DFT results

| formula | case | theory | remark | length of the O–Hf bond [Å] | bond length between surface O and adsorbate C [Å] |
|---|---|---|---|---|---|
| bare (001) surface of monoclinic HfO2 | surface O atom (bonded to Hf, and to C of the adsorbate; 0.4 Å above the adsorbate-free surface's top heavy atom) beside reacted acetic acid (split into C2H3O (on Hf and O) and OH (on Hf)), coverage 0.95 per nm² | r²SCAN+rVV10 | the surface is metastable, as it has a lower form; other products may be lower | 2.08 | 1.28 |